First-principles data

* TaZr$_2$Mn (space group Immm, orthorhombic): DFT (r2SCAN) atomic volume 18.1 A^3/atom
* Na$_3$TaSe$_4$ (space group I-42m, tetragonal): DFT (PBEsol) (remark: without LO-TO splitting) maximum zone-center phonon frequency (no LO-TO splitting) 275 cm-1
* Cd$_4$SSe$_2$Te (space group P3m1, trigonal): PET-OMat-S (machine-learned potential) atomic volume 30.5 A^3/atom
* ZrPd$_5$Ga (space group P4/mmm, tetragonal): DFT (r2SCAN) a-axis lattice constant 4.010 angstrom, lattice parameter c 7.006 angstrom, calculated density 10.21 g/cm3, mean distance to the closest neighbouring atom 2.603 angstrom
* In2Ga2S3Se (space group R3m): rev-vdW-DF2 (remark: doubtful: it includes the strain energy of another functional's geometry) formation energy from the elements -0.60 eV atom⁻¹
* Sc$_2$S$_3$ (scandium(III) sulfide) (space group R-3, rhombohedral): DD-RSH-CAM theoretical energy gap 2.84 eV [experiment: Sc2S3 (Fddd): band gap = 2.78 eV]
* Li$_2$MgTiSe$_4$ (space group I-4, tetragonal): HLE17 theoretical energy gap 2.03 eV
* LiTlC (space group F-43m, cubic): DFT (PBEsol) atomic volume 14.0 A^3/atom
* WPtAu (space group I4mm, tetragonal): HSEsol theoretical energy gap 0.00 eV
* Rb2CdF2Cl2 (space group I4/mmm), at 3 GPa: DFT (r2SCAN) relative volume variation -7.708 %
* Hg$_2$At$_3$Br (space group Cm, monoclinic): r²SCAN+D3(BJ) atomic volume 40.2 A^3/atom
* Zn$_3$Al$_5$ (space group Cmmm, orthorhombic): SCAN atomic volume 15.4 A^3/atom
* MgNb$_2$B$_6$ (space group P6/mmm, hexagonal): HSEsol atomic volume 9.0 A^3/atom
* CsRbSb2STe3 (space group No. 1): DFT (PBEsol) relative permittivity ε$_r$ (electronic contribution, averaged over directions) 7.992, n$_{avg}$ (long-wavelength limit, mean over directions) 2.827
* InGaZnO$_4$ (IGZO) (space group R3m, rhombohedral), (10-10) biaxial strain, ε = +0.5%: hybrid DFT (HSE06) theoretical energy gap 2.91 eV [experiment: unstrained InGaZnO4 (R-3m): band gap = 3.5 eV (single crystal)]
* TaNbN (space group P31m, trigonal): DFT (r2SCAN) room-temperature resistivity 34.3 μΩ·cm
* K$_2$EuCdBiSb (space group I2$_1$2$_1$2$_1$, orthorhombic): hybrid DFT (HSE06) formation energy from the elements -0.67 eV atom⁻¹
* hcp Ru (space group P63/mmc), +1.5% uniaxial strain along [0001]: DFT (PBEsol) lowest zone-center optical phonon frequency (negative if imaginary) 192.7 cm-1
* RaSrSTe (space group R3m, rhombohedral): r²SCAN+rVV10 theoretical minimum direct band gap 2.462 eV
* Cd$_7$S$_4$Te$_3$ (space group R3m, rhombohedral): DFT (r2SCAN) (remark: without LO-TO splitting) maximum zone-center phonon frequency (no LO-TO splitting) 286 cm-1
* YAuIn$_5$ (space group P4/mmm, tetragonal): PET-OMAD-S (machine-learned potential) elastic constant C$_{44}$ 13.60 GPa, Poisson's ratio ν$_H$ in the Hill approximation 0.393, longitudinal wave velocity of the polycrystalline aggregate 3.087 km/s, speed of sound (shear waves, polycrystal) 1.298 km/s, Debye temperature derived from elastic moduli 152.0 K
* Sr$_2$NiO$_2$F$_2$ (space group I4/mmm, tetragonal): BLYP+SOC density of electronic states g(E) within roughly 0.2 eV on either side of the Fermi level 0.358 states/eV per atom, highest spin moment of any atom 0.578 μ_B, largest magnitude of the atomic orbital moment μ$_L$ 0.084 μ_B
* SrAu$_2$Al$_3$ (space group P6/mmm, hexagonal): DFT (PBEsol) density of electronic states g(E) within roughly 0.2 eV on either side of the Fermi level 0.340 states/eV per atom, G$_{Hill}$ 47.37 GPa, polycrystalline Young's modulus (Hill) 120.8 GPa, elastic constant C$_{11}$ 134.7 GPa, elastic constant C$_{12}$ 49.97 GPa, elastic constant C$_{13}$ 63.50 GPa
* Sn$_2$GeSi$_5$ (space group P-42m, tetragonal): PET-MAD-S 1.6 (machine-learned potential) atomic volume 23.9 A^3/atom
* ReAlSi (space group P4/nmm, tetragonal): PET-OMAD-S (machine-learned potential) isotropic average of the lattice thermal conductivity tensor at 300 K 18.15 W/m·K, basal-plane (⊥ c) lattice thermal conductivity at T = 300 K 20.42 W/m·K, c-axis component of the lattice thermal conductivity tensor at 300 K 13.60 W/m·K, lattice thermal conductivity (κ$_{xx}$ + κ$_{yy}$ + κ$_{zz}$)/3 at 300 K with one isotope per element 18.32 W/m·K
* KSrAs (space group F-43m): hybrid DFT (HSE06) theoretical energy gap 1.69 eV
* V$_2$Fe$_3$Al (space group P4/mmm, tetragonal): DFT (LDA) net spin moment 0.11 μ_B/atom
* InAlSe$_3$ (space group Cc, monoclinic): DFT (PBEsol) formation energy from the elements -0.65 eV atom⁻¹
* YLuPBiO$_8$ (space group I-4m2, tetragonal): DFT (PBEsol) effective mass of electrons 0.56 mₑ
* AgNiAu$_3$Sn (space group R3m, rhombohedral): PET-OMat-S (machine-learned potential) atomic volume 18.6 A^3/atom
* LaInSi$_2$ (space group P-3m1, trigonal): r²SCAN+SOC theoretical energy gap 0.00 eV
* LaZrCu2Sb2 (space group P-3m1), on the lattice of LaZrPd2Sb2: DFT (r2SCAN) mean distance to the closest neighbouring atom 2.835 angstrom, average nearest-neighbor distance at the 7-coordinate Cu site 2.836 angstrom